Computed values

BeN₂Si (space group R3m, No. 160) | HSE06 hybrid DFT | calculated E_gap: 3.18 eV
O₄Pb₂Ti (space group P4₂/mbc, No. 135) | r2SCANh | calculated E_gap: 2.72 eV
AlCa₂GaO₅ (space group Ima2, No. 46) | r2SCAN meta-GGA | calculated E_gap: 3.56 eV
CHf₃N (space group R3m, No. 160) | r2SCAN meta-GGA | calculated E_gap: 0.00 eV
Ag₂F₇NO (space group C2, No. 5) | HSE06 hybrid DFT | calculated E_gap: 3.34 eV
MgSb₂ (space group P2₁/c, No. 14) | HSE06 hybrid DFT | calculated E_gap: 0.98 eV
AsHgP (space group P4₃22, No. 95) | HSE06 hybrid DFT | calculated E_gap: 0.00 eV
La₃Mg₂O₉Ta (space group P2₁/c, No. 14) | r2SCAN meta-GGA | calculated E_gap: 4.19 eV [measured: LaMg0.6667Ta0.3333O3 (alloy, perovskite): optical gap 4.6 eV (powder, diffuse reflectance)]
K2CuVSe2S2 (space group C2/c) | HSE06 hybrid DFT | calculated E_gap: 2.02 eV
Na3SbTe3 (space group P213) | DD-r2SCANH with spin-orbit coupling | calculated E_gap: 2.19 eV
Cs4Te3S3 (space group P21) | DD-RSH-CAM with spin-orbit coupling | calculated E_gap: 2.26 eV
BaSr6PbBe4Ti7O26 (space group P1) | r2SCAN meta-GGA | calculated E_gap: 2.41 eV
Fr₂GeO₃ (space group C2/m, No. 12) | DD-RSH-CAM with spin-orbit coupling | calculated E_gap: 6.53 eV
Li2VO2F (space group P63/mmc) | r2SCAN+U | calculated E_gap: 0.91 eV
La₂Ni₂O₁₂PbRu₂Sr (space group P1, No. 1) | HSE06 hybrid DFT | calculated E_gap: 2.03 eV
Al₃BC₇Zr₆ (space group R3m, No. 160) | r2SCAN meta-GGA | calculated E_gap: 0.00 eV
C₃Lu₄ (space group I4̄3d, No. 220) | r2SCAN+rVV10 | calculated E_gap: 0.73 eV
Bi₂Na₄Sr (space group Fd3̄m, No. 227) | HSE06+D3 | calculated E_gap: 0.87 eV
Ag₂Li₄PoTe₂ (space group P3̄m1, No. 164) | r2SCAN+D4 | calculated E_gap: 1.48 eV
Br₄In₃ (space group Pm3̄m, No. 221), spin polarization neglected | r2SCAN+rVV10 | calculated E_gap: 0.00 eV
Na₃NbO₄ (space group P2/c, No. 13) | DD-RSH-CAM with spin-orbit coupling | calculated E_gap: 7.55 eV
BaF₆Sn (space group R3̄, No. 148) | DD-r2SCANH with spin-orbit coupling | calculated E_gap: 11.19 eV
Ba₂O₁₂PbSnTi₄ (space group Pmm2, No. 25) | HSE06 hybrid DFT | calculated E_gap: 2.74 eV
CaMgO₂ (space group R3̄m, No. 166) | r2SCAN meta-GGA | calculated E_gap: 5.00 eV